## gaseous (CF3)2CO, name: hexafluoroacetone
ωB97M-V//ωB97X-D3(BJ) results
remark: not checked against measurements
EA_vert: 0.54 eV
E(neutral) − E(anion) at the anion's equilibrium geometry: 2.14 eV

## InGaZnO4 (amorphous, 6.9 surface OH per nm²), Si atom (in a molecule with no bond to the surface; bonded to N and 3 C) of intact adsorbed SiMe3(NMe2), adsorption density 0.86 nm⁻²
r²SCAN ΔSCF on r²SCAN+rVV10 geometries results
remark: its lab check passed, but had no case like this; one small patch, and a learned potential made the glass; the surface is metastable, as it has a lower form
Si 2p3/2 XPS peak position on a binding-energy scale zeroed at the adsorbate-free surface's vacuum level and calibrated with one measured line: 105.40 eV

## otherwise H-capped (000-1) surface of the 4H polytype of SiC, reaction H(g) + CH3* → CH4(g) (abstraction by a radical) at a surface C atom, H on an adjacent C atom, 0.98 nm² surface cell
transition-state theory on HSE06-D3(BJ)//r²SCAN+rVV10 with a CCSD(T) cluster correction results
remark: r2SCAN+rVV10 missed its lab check on barriers
log_10 r for barrier crossing from the gas phase (r in s⁻¹ per unoccupied site, p = 1 Torr, T = 1100 °C): 0.8
log_10 r for barrier crossing from the gas phase (r in s⁻¹ per unoccupied site, p = 1 Torr, T = 1350 °C): 1.5
log_10 r for barrier crossing from the gas phase (r in s⁻¹ per unoccupied site, p = 1 Torr, T = 1600 °C): 2.1

## gas-phase dissociation Zr(OiPr) → Zr + OiPr
ωB97M-V//ωB97X-D3(BJ) results
remark: not checked against measurements; an atom's spin-orbit lowering may be too small
BDE(0 K): 4.84 eV

## the gas-phase reaction Sn(iPr)Cl3 → SnHCl3 + propene
CCSD(T)//PBE0-D3(BJ) results
remark: not checked against measurements
ΔH‡_298K for a single step: 320.3 kJ/mol

## O vacancy in the near-interface region of SiO2 on polar-face GaN, 3.0 Å into the amorphous SiO2 from interface 1, the Ga face, (0001), of GaN against SiO2, total charge 0, reaction: Si-Si + H2 → Si-H + H-Si
HISS + transition-state theory with a kT/h prefactor results
remark: one path at one site in one model; may include a change elsewhere in the stack; not checked against measurements
log10 of the ZPE-corrected forward rate constant in s⁻¹ at 125 °C: -24.0
log10 of the ZPE-corrected forward rate constant in s⁻¹ at 400 °C: -8.7
log10 k_−1 (k_−1 in s⁻¹, reverse step, ZPE-corrected) at 125 °C: -24.8
log10 k_−1 (k_−1 in s⁻¹, reverse step, ZPE-corrected) at 400 °C: -9.2

## 2H-aluminium nitride, complex formed by O on the N site and a missing N atom, charge 0, atom: O with 4 Al at 1.83 to 2.10 Å, part of the defect
HSE06 ΔSCF on r²SCAN geometries results
remark: such values missed their lab check
ΔE_B(O 1s) relative to O_N (q = +1): -1.55 eV

## loss of one H atom from adsorbed HCOOH to the Rh(111) surface, leaving COOH* and H*, at a chlorine precoverage of 6.0 atoms per nm², slab cell with a surface area of 1.01 nm²
harmonic transition-state theory on RPBE//rev-vdW-DF2 results
base-10 logarithm of the per-site reverse rate constant in s⁻¹ at 300 °C and unit coverages: 5.8

## amorphous In-Ga-Zn oxide (In:Ga:Zn = 5:1:3), nearest metal to an H on metal at an O vacancy holding one H (charge +1)
HSE06 on r²SCAN geometries results
remark: such values missed their lab check; a learned potential made the glass
mean abs(C_Q) of ⁷¹Ga for 4 sites with Ga as that atom: 17.8 MHz
minimum absolute ⁷¹Ga quadrupolar coupling constant C_Q among 4 sites where that atom is Ga: 6.9 MHz
⁷¹Ga nuclear quadrupole coupling constant C_Q (largest absolute value, 4 sites with Ga in that position): 23.0 MHz
⁷¹Ga NMR C_Q magnitude spread (1σ, 4 sites where that atom is Ga): 7.4 MHz

## bare Ru(0001), C atom (in C4H10AlO; bonded to 3 H and C; one of 2 alike) of reacted AlMe2(OiPr) (split into C4H10AlO (on Ru) and CH3 (on Ru)), coverage 0.99 per nm²
r²SCAN ΔSCF on r²SCAN+rVV10 geometries results
remark: not checked against measurements; other products may be lower; a charge-transfer final state, so the main line may lie higher
core-level C 1s binding-energy shift (relative to C bonded to 3 H and C in gaseous AlMe2(OiPr), after adding the adsorbate-free surface's work function): -0.33 eV
final-state (screening) part of the C 1s shift (relative to C bonded to 3 H and C in gaseous AlMe2(OiPr), after adding the adsorbate-free surface's work function): -1.68 eV

## Ni on Se's site in free-standing monolayer 2H-WSe2
r²SCAN+rVV10 results
remark: not checked against measurements
formation energy when neutral (from fcc Ni and solid Se): 3.41 eV

## TiO2 in the anatase structure with 1 Ti vacancy accompanying 4 Ti-site Ta per 16 formula units, lowest-energy configuration in the search, zero-stress geometry, symmetry P-4m2
r²SCAN+rVV10 results
remark: not checked against measurements
average Ti bond length: 1.954 Å
effective number of nearest neighbors around Ti: 5.9
average Ta bond length: 1.946 Å
effective number of nearest neighbors around Ta: 5.5